Simulation summary

Crystal	Space group	Method	Onset of direct absorption at 1 per μm [eV]	Computed onset above band gap [eV]	Onset of direct absorption at 10 per μm [eV]	Direct absorption at 589 nm [per μm]	Efficiency of an ideal solar cell 0.5 μm thick by direct absorption [%]
AgMnScCl6	P-31c, No. 163	r2SCAN+U shifted to the HSE06 gap	4.29	0.18	4.49	0.00	0.0
Cs4TlBr5	I4	r2SCAN+rVV10 shifted to the HSE06 gap	4.77	0.02	4.77	0.00	0.0
C20H14ClN	P-1, No. 2	r2SCAN+rVV10 shifted to the HSE06 gap	3.83	0.09	3.83	0.00	0.2
InAs3O9	Cc, No. 9	r2SCAN shifted to the HSE06 gap	5.08	0.54	5.72	0.00	0.0
SrCaAg2Cl6	R3, No. 146	r2SCAN+rVV10 shifted to the HSE06 gap	5.24	1.17	5.75	0.00	0.0
Mn(N2H5)2(SO4)2	P-1, No. 2	r2SCAN+U+rVV10 shifted to the HSE06 gap	6.68	0.94	7.74	0.00	0.0
Li5SbS3I2	Pnnm, No. 58	r2SCAN shifted to the HSE06 gap	3.51	0.09	4.27	0.00	1.2
Mg14FeVO16	P4/mmm, No. 123	r2SCAN+U shifted to the HSE06 gap	5.21	2.16	5.31	0.00	0.1
Na3FeIn2O6	C2/m, No. 12	r2SCAN+U shifted to the HSE06 gap	3.84	0.25	4.42	0.00	0.2
BaLa2(TeO6)(O2)	P-1, No. 2	r2SCAN shifted to the HSE06 gap	5.37	1.10	6.10	0.00	0.0
Ca3EuBr8	R-3m, No. 166	r2SCAN+rVV10 shifted to the HSE06 gap	3.12	0.08	7.72	0.00	3.1
C19H13ClO	Pc	r2SCAN+rVV10 shifted to the HSE06 gap	2.87	0.02	2.87	0.00	6.2